Computed values

Q: What does r2SCAN with semicore states give for an O atom (bonded to 2 In, 1 Ga and 1 Zn at 1.94 to 2.31 Å) in a-InGaZnO$_4$ (defect-free, melt-quenched sample 1) (remark: such values missed their lab check; a learned potential made the glass)?
A: The nuclear quadrupole coupling constant C_Q of ¹⁷O is 1.66 MHz.